Calculated properties

crystal  symmetry  theory  result
orthorhombic La3Y2In3  Immm  DFT-r2SCAN  real part of the dielectric function at 633 nm -3.5; dielectric loss factor ε″ at 633 nm wavelength 23
Bi2O(SO4)2  P-1  DFT-r2SCAN  electron effective mass along [100] 1.1 m₀; electron effective mass at 3° from the c axis 7.7 m₀
rhombohedral Sr2Pt6SiB  R-3m  DFT-r2SCAN  principal EFG component Vzz at the Sr site 0.81 ×10²¹ V/m²; Sr quadrupolar asymmetry parameter ηQ 0.00; magnitude of the Sr quadrupole coupling constant 6.00 MHz; highest nuclear quadrupole resonance frequency of strontium 1.00 MHz; principal EFG component Vzz at the Si site -4.99 ×10²¹ V/m²; Si quadrupolar asymmetry parameter ηQ 0.00
hexagonal HfBeSi  P6_3/mmc  DFT-r2SCAN  elastic shear modulus 127 GPa; Young's modulus 298 GPa; Poisson coefficient 0.18; D_calc 8.52 g/cc; inverse volume compressibility 152 GPa; elastic anisotropy (universal index) 0.10
triclinic C11H8Cl2CuN2O  P-1  r²SCAN+rVV10  magnetisation μ0M 0.043 T
orthorhombic Ce2(CN2)NCl  Cmmm  r²SCAN shifted to the HSE06 gap  na(589 nm) 2.80; n (E ∥ b, λ = 589 nm) 2.94; refractive index along the c axis at 589 nm 2.78
orthorhombic CsAgHgS2  Cmme  r²SCAN+rVV10  effective mass of electrons 0.38 m₀
La6PN4  Cmcm  DFT-HSE06  size of the largest magnetic moment inside any lanthanum atomic sphere 0.11 μB